We ran DFT-LDA on a tungsten-for-platinum substitution in PtTe in R-3m, no. 166 (1/14 substitution) (remark: doubtful: it includes the strain energy of another functional's geometry) and found that its substitutional energy is 1.83 eV. When Ba substituting for Sr in SrCa2YPt in P2/m (1 in 6) is calculated with PET-OMat-S (machine-learned potential), the substitutional energy is -0.01 eV. We ran HSE06 hybrid DFT on a titanium-for-vanadium substitution in tricalcium divanadate (Ca₃V₂O₈) in C2/m, no. 12 (1/8 substitution) and found that its substitutional energy is 1.52 eV. When Al substituting for Sn in CuSnBi in F-43m (1 in 8) is calculated with r²SCAN+SOC (remark: doubtful), the substitutional energy is 0.01 eV. We ran mBEEF on a sulfur-for-oxygen substitution (site 7 of 8) in ordered Hf₀.₅Ti₀.₅GeO₄ in Pm, no. 6 (1/32 substitution) (remark: doubtful: it includes the strain energy of another functional's geometry) and found that its substitutional energy is 3.12 eV. When a hydrogen-for-oxygen substitution (site 1 of 2) in paramontroseite vanadium(IV) oxide (1/16 substitution) is calculated with MS-B86bl (remark: doubtful: it includes the strain energy of another functional's geometry), the substitutional energy is 3.38 eV. When a titanium-for-iridium substitution (site 1 of 2) in TaIr in Pmma, no. 51 (1/12 substitution) is calculated with DFT (PBEsol), the substitutional energy is 1.36 eV. When a potassium-for-strontium substitution (16-fold site) in Sr₃Ag₁₁ in C2/m, no. 12 (1/6 substitution) is calculated with r2SCAN meta-GGA (remark: doubtful), the substitutional energy is 1.38 eV. When N substituting for C (site 2 of 2) in Si4C3Ge in Pmm2 (1 in 12) is calculated with SevenNet-0 (machine-learned potential), the substitutional energy is -1.01 eV. We ran r2SCAN meta-GGA on Te substituting for P (site 2 of 2) in CdP2 in Pna21 (1 in 16) and found that its substitutional energy is 1.48 eV. When Cd substituting for Mg (12-fold site) in BaMg6Al2 in P4/mmm (1 in 48) is calculated with r²SCAN+SOC (remark: doubtful: it includes the strain energy of another functional's geometry), the substitutional energy is -0.37 eV. We ran r²SCAN+rVV10 on a tin-for-copper substitution in wurtz-stannite CZSiS (1/8 substitution) (remark: doubtful: it includes the strain energy of another functional's geometry) and found that its substitutional energy is 3.01 eV. When a bromine-for-oxygen substitution (3-fold site) in ordered Sn₀.₅Si₀.₅O₂ in Cmmm, no. 65 (1/16 substitution) is calculated with DFT (PBEsol), the substitutional energy is 5.57 eV. When an antimony-for-tin substitution (site 2 of 4) in ordered Sn₀.₄Ge₀.₂Si₀.₄ in P1, no. 1 (1/12 substitution) is calculated with DFT (PBEsol) (remark: doubtful), the substitutional energy is 0.51 eV. When a lead-for-strontium substitution in Sr₂CaInN in P4/mmm, no. 123 (1/16 substitution) is calculated with vdW-DF2 (remark: doubtful: it includes the strain energy of another functional's geometry), the substitutional energy is 1.08 eV. When an arsenic-for-bismuth substitution (8-fold site) in CuHf₂Bi₃ in P-4m2, no. 115 (1/12 substitution) is calculated with PET-MAD-S 1.6 (machine-learned potential), the substitutional energy is -0.93 eV. We ran OFR2 on a cadmium-for-gallium substitution (site 1 of 2) in Cu₁₁Ga₃ in Pm, no. 6 (1/6 substitution) (remark: doubtful: it includes the strain energy of another functional's geometry) and found that its substitutional energy is 0.77 eV. We ran HSE06 hybrid DFT on a tungsten-for-ruthenium substitution in ruthenium monoboride (RuB) in P-6m2, no. 187 (1/18 substitution) and found that its substitutional energy is 1.35 eV. We ran DFT (PBEsol) on a bismuth-for-silicon substitution (site 9 of 10) in Sn₃GeSi₁₀ in Cm, no. 8 (1/50 substitution) and found that its substitutional energy is 1.29 eV. When Bi substituting for Ta (3-fold site) in Ba5Ta4O15 in P-3m1 (1 in 4) is calculated with DFT (PBEsol), the substitutional energy is 8.20 eV. When a platinum-for-palladium substitution (site 1 of 5) in Pd₇Ag₅ in Pmm2, no. 25 (1/21 substitution) is calculated with DFT-LDA (remark: doubtful: it includes the strain energy of another functional's geometry), the substitutional energy is 0.05 eV. When a ruthenium-for-niobium substitution in 1T-niobium(IV) sulfide in P-3m1, no. 164 (1/9 substitution) is calculated with rev-vdW-DF2 (remark: doubtful: it includes the strain energy of another functional's geometry), the substitutional energy is 1.79 eV. When Ti substituting for Sc in ScPt2Zn3 in P6/mmm (1 in 6) is calculated with DFT (PBEsol), the substitutional energy is 1.22 eV. We ran MACE-MPA-0 (machine-learned potential) on a sodium-for-rhodium substitution in CsCl-type RhIn (1/16 substitution) and found that its substitutional energy is 1.44 eV.